Computed values

ScBN$_2$ (R3m) | r2SCAN | ρ: 3.478 g/cc | mean nearest-neighbor separation: 1.701 Å | unit-cell edge length a: 3.008 Å | c-axis length: 15.31 Å | average nearest-neighbor distance at the 4-coordinate Sc site: 2.016 Å
Mg4GdZn8 (C2/m) | PBE+U | heat of formation: -0.1 eV/atom